Computed values

We ran rev-vdW-DF2 on the reaction Ru(cymene)(chd)* → Ru(cyclo[C(C(CH3)2)CHCHC(CH3)CHCH])(chd)* + H* on Ru(0001) precovered with 5.7 CO per nm² (1.59 nm² cell, chd: 1,3-cyclohexadiene, cymene: p-cymene) (remark: this method missed its lab check on clean surfaces' barriers; any barrier to entering the layer is left out) and found that its energy of the activated complex relative to the reactant in the gas phase is -1.63 eV.
When the reaction Rh(EtCp)(chd)* → Rh(chd)* + (EtCp)* on Rh(211) precovered with 7.9 O per nm² (1.78 nm² cell, chd: 1,3-cyclohexadiene) is calculated with r2SCAN+rVV10//rev-vdW-DF2 (remark: the same calculation in rev-vdW-DF2 missed its lab check on clean surfaces' barriers; a lower path may have been missed; the slab's lower magnetic state isn't used), the energy of the activated complex relative to the reactant in the gas phase is -1.47 eV.
We ran optB88-vdW//rev-vdW-DF2 on the formation of CH3C(CH3)OH* and H* from CH3CH(CH3)OH* on the Ir(111) slab with Cp preadsorbed at a surface density of 1.9 nm⁻² (simulation cell of 1.61 nm² in the surface plane) (remark: the same calculation in rev-vdW-DF2 missed its lab check on clean surfaces' barriers; the layer has a lower arrangement that the search missed; any barrier to entering the layer is left out) and found that its energy of the activated complex relative to the reactant in the gas phase is 0.09 eV.
We ran optB88-vdW//rev-vdW-DF2 on the elementary step H2O* → OH* + H* on N(CH3)2-covered Mo(110) with 4.5 preadsorbed N(CH3)2 per nm² (simulation cell of 1.12 nm² in the surface plane) (remark: the same calculation in rev-vdW-DF2 missed its lab check on clean surfaces' barriers; the layer rearranges into a higher form than its reference, and a lower one may exist; any barrier to entering the layer is left out) and found that its energy of the activated complex relative to the reactant in the gas phase is 0.09 eV.